Calculations on C9H9Br2CuN2 (space group C2/m) with r2SCAN+rVV10 yield a C 2p orbital occupancy per atom of 2.7, a carbon 2p band centre (filled states only, valence band top at zero) of -6.53 eV, a Br 4p orbital occupancy per atom of 5.6 and a bromine 4p band centre (filled states only, valence band top at zero) of -2.99 eV.

With r2SCAN, we obtain for C4 Nb4 Sc1 (space group I4/m) a Sc 3d orbital occupancy per atom of 1.8, an occupied Sc 3d band centre relative to E_F of -2.67 eV, a Nb 4d orbital occupancy per atom of 4.0, a C 2p orbital occupancy per atom of 3.2 and an occupied C 2p band centre relative to E_F of -4.32 eV.

Calculations on Ba6 Mg1 Sr2 (space group C2/m) with r2SCAN yield a Ba 5p orbital occupancy per atom of 6.0 and an occupied Ba 5p band centre relative to E_F of -14.73 eV.

With r2SCAN, we obtain for ordered Hf0.5Zr0.5PdAuIn (space group P-4m2) an Au 5d orbital occupancy per atom of 9.5, an occupied Au 5d band centre relative to E_F of -5.47 eV, an In 5s orbital occupancy per atom of 1.2, an occupied In 5s band centre relative to E_F of -6.58 eV, an In 5p orbital occupancy per atom of 2.5 and an occupied In 5p band centre relative to E_F of -3.39 eV.

With r2SCAN+U, we obtain for Sr6Mn3FeO14 (space group Amm2) a Mn 3d orbital occupancy per atom of 4.8, an occupied Mn 3d band centre relative to E_F of -4.27 eV, a Fe 3d orbital occupancy per atom of 5.6, an occupied Fe 3d band centre relative to E_F of -5.88 eV, an O 2p orbital occupancy per atom of 5.1 and an occupied O 2p band centre relative to E_F of -2.43 eV.

With r2SCAN, we obtain for Ag3 Sc1 Y2 (space group P4/mmm) an Y 4d orbital occupancy per atom of 2.2, an occupied Y 4d band centre relative to E_F of -1.92 eV, a Sc 3d orbital occupancy per atom of 1.8, an occupied Sc 3d band centre relative to E_F of -1.70 eV, an Ag 4d orbital occupancy per atom of 9.7 and an occupied Ag 4d band centre relative to E_F of -5.28 eV.

Calculations on YIr2Ga5 (space group Immm) with r2SCAN yield a Ga 4p orbital occupancy per atom of 2.1 and an occupied Ga 4p band centre relative to E_F of -4.07 eV.

Calculations on Ag5 Au1 Zn4 (space group C2/m) with r2SCAN yield an Ag 4d orbital occupancy per atom of 9.9, an occupied Ag 4d band centre relative to E_F of -4.85 eV, an Au 5d orbital occupancy per atom of 9.8, an occupied Au 5d band centre relative to E_F of -5.11 eV, a Zn 3d orbital occupancy per atom of 10 and an occupied Zn 3d band centre relative to E_F of -7.81 eV.